Crystal	Symmetry	System	Functional	Remark	Result
As2SeTe2	P2_1/m	-	GGA-PBEsol	-	formation energy 0.02 eV per atom
TiPt2Se4Te2	P-3m1	-2% uniaxial strain along [11-20]	rVV10	-	density of states within about 0.2 eV of the Fermi level 0.413 states/eV per atom; spin polarisation near the Fermi level 43.60 %; largest spin moment on one atom 0.273 μB; energy relative to the unstrained cell 2.699 meV/atom; uniaxial stress, positive in tension -1.818 GPa
In4AuSb5	I-4	-	PET-MAD-S 1.6 (machine-learned potential)	-	volume 33.6 Å³ per atom
Au3Nb	P4/nmm	-	r2SCAN+SOC	-	volume 17.6 Å³ per atom
HfSnS2	R-3m	-	GGA-PBEsol	without LO-TO splitting	highest zone-center phonon frequency 349 cm⁻¹
CaCuGa2Ge	I4mm	-	AM05	doubtful: it includes the strain energy of another functional's geometry	formation energy -0.41 eV per atom
delta-AuSn	-	+2.4% (0001) biaxial strain, out-of-plane dimension fixed	r²SCAN	without LO-TO splitting	highest zone-center phonon frequency 152 cm⁻¹
BaAgZn6	P4/mmm	-	HISS+SOC	-	calculated band gap 0.00 eV
BaSSe3Sr5Te2	Cm	uniaxially strained by -2.4% along [100]	r²SCAN	-	volume 33.0 Å³ per atom
VW	Fd-3m	+1.5% biaxial strain in the (111) plane	r2SCAN+SOC	-	volume 14.8 Å³ per atom
AlCs3H3Sb3Sc2	R3	-	HSE06	-	calculated smallest direct gap 2.295 eV; shear modulus (Hill average) 9.68 GPa; Young's modulus (Hill average) 25.39 GPa; elastic constant C11 45.92 GPa; elastic constant C12 24.40 GPa; elastic constant C13 12.78 GPa
Pb6CdSTe6	R3m	+0.75% biaxial strain in the (0001) plane	GFN1-xTB (tight binding)	-	energy relative to the unstrained cell 0.708 meV/atom; mean in-plane stress, positive in tension 0.513 GPa
HfSiTi	I4/mmm	-	HSE06	-	bulk modulus 147 GPa
Cu2Ga3	P-3m1	-	r²SCAN	without LO-TO splitting	highest zone-center phonon frequency 232 cm⁻¹
Zr3In2Ga	P4/mmm	-	LDA	-	formation energy -0.49 eV per atom
O9Sr3Ti2Zr	P-3m1	-	HSE06	-	density 5.235 g/cm³; mean distance to the nearest neighbour 2.116 Å; lattice constant a 5.614 Å; lattice constant c 6.900 Å; mean distance from the Zr site to its 6 nearest neighbours 2.060 Å
Cd3MgS2Se2	R3m	in the unit cell of MgPb3S2Se2	r²SCAN	-	mean distance to the nearest neighbour 2.602 Å; mean distance from the Cd site to its 6 nearest neighbours 3.019 Å
S2Sb2Te	R-3m	-	PET-OMAD-S+D3(BJ) (machine-learned potential)	-	lowest optical phonon at the zone centre (negative if imaginary) 60.56 cm⁻¹
NaGaGeO4	I-4	-	MACE-MPA-0 (machine-learned potential)	-	bulk modulus 48 GPa
LaO8V2Y	I-4	biaxial ε∥ = -2%, (100) plane	GGA-PBEsol	-	energy relative to the unstrained cell 5.941 meV/atom; mean in-plane stress, positive in tension -3.879 GPa
Sn2W	I4/mcm	-	r²SCAN	-	density 11.21 g/cm³; mean distance to the nearest neighbour 2.841 Å; lattice constant a 6.792 Å; lattice constant c 5.411 Å; mean distance from the W site to its 10 nearest neighbours 2.868 Å
MgSn4Se5	R-3m	-0.5% biaxial strain in the (0001) plane	PET-OMat-S (machine-learned potential)	-	lowest optical phonon at the zone centre (negative if imaginary) 31.74 cm⁻¹
AuSbSr	P-6m2	-	PET-MAD-S 1.6 (machine-learned potential)	-	bulk modulus 52 GPa
MgSe2Zn	R3m	-	optB88-vdW	-	hole mass (harmonic mean over directions) 0.315 m_e
GePt3Si2	Cm	in the unit cell of Pt3PdSi2	r²SCAN	-	mean distance to the nearest neighbour 2.433 Å; mean distance from the Ge site to its 4 nearest neighbours 2.501 Å
Cl2FOP	P2_1/c	at 2 GPa	rVV10	-	volume 18.6 Å³ per atom
Fr2H3Rb	I4/mmm	biaxial ε∥ = -3%, (100) plane	revTPSS	-	volume 30.5 Å³ per atom
BGa4InP6	P3m1	-	GFN1-xTB (tight binding)	-	shear modulus (Hill average) 35.68 GPa; Young's modulus (Hill average) 93.04 GPa; elastic constant C11 122.2 GPa; elastic constant C12 59.30 GPa; elastic constant C13 46.67 GPa; elastic constant C33 164.5 GPa
S2SeZn3	Imm2	-	vdW-DF3-opt1	-	formation energy -0.84 eV per atom
In2Te4Zn	R3m	-	r2SCAN+D3(BJ)	-	lowest optical phonon at the zone centre (negative if imaginary) 19.62 cm⁻¹
LiAlI4	I-4	-	PET-OMat-S (machine-learned potential)	-	elastic constant C44 4.11 GPa; Poisson's ratio (Hill average) 0.226; longitudinal speed of sound in a polycrystal 1.449 km/s; transverse speed of sound in a polycrystal 0.862 km/s; elastic Debye temperature 79.91 K
Cd2Pt	Fm-3m	-	r²SCAN	without LO-TO splitting	highest zone-center phonon frequency 135 cm⁻¹